First-principles data

4H-carborundum, Cl_i, 4H, q = +1
functional: PBEsol (partly with r²SCAN force constants) + T-matrix
remark: not checked against measurements; the defect's scattering is probably a little low; a charged defect's resonance can depend on the cell's size
frequency of the lowest phonon-scattering resonance, sharp or broad, determined from scattering phase shifts: 4.6 THz

diamond (carbon), Ti_i, charge state q = 0
functional: r²SCAN + T-matrix
remark: not checked against measurements
frequency of the lowest phonon-scattering resonance, sharp or broad, determined from scattering phase shifts: 10 THz